{"compound": "Mo(110) (clean surface)", "system": "surface Mo atom (bonded to 10 Mo, and to Cl of the adsorbate; level with the adsorbate-free surface's top heavy atom; one of 2 alike) beside the adsorbed product of the step HfCl4 → HfCl3* + Cl*, adsorbed at a surface density of 0.89 × 10¹⁴ per cm²", "method": "PBEsol ΔSCF on r2SCAN+rVV10 geometries", "remark": "its lab check passed, but had no case like this; the product may have lower forms", "molybdenum 3d5/2 electron binding energy below the Fermi level after calibration against a single experimental peak [eV]": 227.72, "Mo 3d5/2 chemical shift referenced to the substrate's own Mo 3d5/2 line [eV]": -0.18}